Simulation summary

Task: estimate the r2SCAN+rVV10 result for hexagonal Zr2TmTe3 (P-62m).
Answer: mass per unit volume 8.09 g/cm3, formation energy ΔEcp relative to the most competing phases 74 meV per atom and DOS at EF 0.61 per eV per atom

Task: estimate the r²SCAN result for tetragonal VRhSr2O6 (I4/m).
Answer: mass per unit volume 6.08 g/cm3, formation energy ΔEcp relative to the most competing phases 85 meV per atom and E_coh 5.57 eV atom⁻¹

Q: What does r²SCAN give for rhombohedral Mo7V3Se18 (R-3m)?
A: The mass per unit volume is 6.38 g/cm3, the formation energy ΔEcp relative to the most competing phases is 65 meV per atom and the E_coh is 4.29 eV atom⁻¹.

Q: What does r²SCAN give for Si3N4 (P-6)?
A: The mass per unit volume is 3.19 g/cm3, the formation energy ΔEcp relative to the most competing phases is 48 meV per atom and the E_coh is 5.97 eV atom⁻¹.
Measurements on Si3N4 (phase not stated) find a density of 3.25 g/cm³ (ceramic, typical value, zero porosity). Measurements on Si3N4 (α, P31c) find a cohesive energy of 3993.2 kJ/mol, or 5.9124 eV per atom.

Task: estimate the r2SCANh result for tetragonal Sm4Si2O7Te3 (I41/amd).
Answer: mass per unit volume 6.84 g/cm3 and formation energy ΔEcp relative to the most competing phases 57 meV per atom

Q: What does r²SCAN give for orthorhombic Rh3LaO6 (Cmcm)?
A: The mass per unit volume is 6.74 g/cm3, the formation energy ΔEcp relative to the most competing phases is 20 meV per atom and the E_coh is 5.35 eV atom⁻¹.

Task: estimate the r²SCAN result for Ag2Al7 (P-31m).
Answer: mass per unit volume 4.59 g/cm3, formation energy ΔEcp relative to the most competing phases 30 meV per atom, E_coh 3.42 eV atom⁻¹ and DOS at EF 0.36 per eV per atom

Task: estimate the r2SCAN+U result for monoclinic MoGdO4 (C2/c).
Answer: mass per unit volume 6.99 g/cm3

Task: estimate the r²SCAN result for monoclinic Ag3LaO6 (C2/m).
Answer: mass per unit volume 6.38 g/cm3, formation energy ΔEcp relative to the most competing phases 77 meV per atom and E_coh 3.96 eV atom⁻¹

Q: What does r²SCAN give for orthorhombic ordered YGa0.5Al2.5 (Cmcm)?
A: The mass per unit volume is 4.14 g/cm3, the formation energy ΔEcp relative to the most competing phases is 22 meV per atom, the E_coh is 4.10 eV atom⁻¹ and the DOS at EF is 0.24 per eV per atom.

Q: What does r2SCAN+U give for triclinic TiMnGeO5 (P-1)?
A: The mass per unit volume is 4.53 g/cm3 and the formation energy ΔEcp relative to the most competing phases is 39 meV per atom.

Q: What does r2SCAN+U give for rhombohedral Rh7Cr12AlO48 (R3)?
A: The mass per unit volume is 3.62 g/cm3 and the formation energy ΔEcp relative to the most competing phases is 33 meV per atom.

Q: What does r2SCAN+rVV10 give for monoclinic ZrSe3 (zirconium triselenide) (P21/m)?
A: The mass per unit volume is 5.66 g/cm3 and the E_coh is 4.76 eV atom⁻¹.

Task: estimate the r2SCAN+U result for trigonal Cu3CsO2 (P-3m1).
Answer: mass per unit volume 4.71 g/cm3

Q: What does r2SCAN+rVV10 give for tetragonal ZnSb2O4 (zinc antimonite) (P42/mbc)?
A: The mass per unit volume is 5.82 g/cm3, the formation energy ΔEcp relative to the most competing phases is -10 meV per atom and the E_coh is 4.19 eV atom⁻¹.

Task: estimate the r2SCAN+U result for CuBO3 (Pnma).
Answer: mass per unit volume 3.21 g/cm3 and formation energy ΔEcp relative to the most competing phases 204 meV per atom

Q: What does r²SCAN give for orthorhombic CaGa2O4 (calcium gallate) (Pna21)?
A: The mass per unit volume is 4.44 g/cm3, the formation energy ΔEcp relative to the most competing phases is -2 meV per atom and the E_coh is 5.19 eV atom⁻¹.

Q: What does r²SCAN give for L12 ZrAl3 (Pm-3m)?
A: The mass per unit volume is 4.19 g/cm3, the formation energy ΔEcp relative to the most competing phases is 24 meV per atom, the E_coh is 4.62 eV atom⁻¹ and the DOS at EF is 0.42 per eV per atom.
In the lab, ZrAl3 (tetragonal, I4/mmm) shows a density of 4.1 g/cm³.

Q: What does r²SCAN give for hexagonal Al9Cu2Co3 (P63/mmc)?
A: The mass per unit volume is 4.78 g/cm3, the formation energy ΔEcp relative to the most competing phases is 64 meV per atom, the E_coh is 4.19 eV atom⁻¹ and the DOS at EF is 0.17 per eV per atom.

Q: What does r²SCAN give for tetragonal Ga2AuCuTe4 (I-4)?
A: The mass per unit volume is 6.60 g/cm3, the formation energy ΔEcp relative to the most competing phases is 17 meV per atom and the E_coh is 3.06 eV atom⁻¹.

Task: estimate the r²SCAN result for tetragonal ZnMgGe (P4/nmm).
Answer: mass per unit volume 5.02 g/cm3, E_coh 2.47 eV atom⁻¹ and DOS at EF 0.222 per eV per atom

Q: What does r2SCAN+U give for Cu2PdO3 (C2/c)?
A: The mass per unit volume is 6.86 g/cm3 and the formation energy ΔEcp relative to the most competing phases is 2 meV per atom.

Task: estimate the r2SCAN+rVV10 result for hexagonal InSiPS (P63mc).
Answer: mass per unit volume 3.70 g/cm3, formation energy ΔEcp relative to the most competing phases 118 meV per atom and E_coh 3.86 eV atom⁻¹

Task: estimate the r²SCAN result for orthorhombic In4S3 (Pnnm).
Answer: mass per unit volume 4.75 g/cm3 and E_coh 3.19 eV atom⁻¹